Calculated properties

Crystal, Space group, Case, Theory, Remark, Result
Ag2P2Te3S3, Cm, -, GGA-PBE, -, formation energy 0.00 eV atom⁻¹
trigonal GaAlSbBi, P3m1, "under biaxial strain of +1.5% in the (0001) plane, other dimensions fixed", PET-OMat-S (machine-learned potential), -, E_strained − E_unstrained 4.320 meV/atom; average of the two in-plane principal stresses (tension taken as positive) 1.388 GPa
rhombohedral GaAl₃O₆, R-3, ordered R-3 structure with 50% unlike-atom pairs, GGA-PBEsol, -, formation energy -2.80 eV atom⁻¹
hexagonal magnesium silicon nitride, P-6m2, -, LDA, -, formation energy 0.26 eV atom⁻¹
tetragonal PdCoSi₄, P4/mmm, (001) in-plane biaxial strain of +0.75%, GGA-PBEsol, without LO-TO splitting, ω_max(Γ) 396 1/cm
AlBi2FeO6, C2/m, -, GGA-PBEsol, -, average distance from the Al site to its 6 nearest neighbors 1.896 Å
La2TiBiO6, P4/mmm, -, r²SCAN, -, D(E) averaged from about 0.2 eV below to about 0.2 eV above E_F 0.704 states/eV per atom; spin polarization near E_F 54.61 %; highest spin magnetic moment among all atomic sites 0.313 μ_B
tetragonal TiTaAl₂, I4/mmm, -, RPBE, -, average volume per atom 16.7 Å^3/atom